Simulation summary

Ti5VN6 (C2/m) | r2SCAN | shear elastic modulus 197 GPa | elastic modulus (E) 481 GPa | Poisson coefficient 0.22 | crystallographic density D_x 5.50 g/cm³ | inverse volume compressibility 286 GPa | universal anisotropy index (5G_V/G_R + K_V/K_R − 6) 0.08
monoclinic RbLiBeBr4 (No. 11) | r²SCAN+rVV10 | E_form -1.57 eV atom⁻¹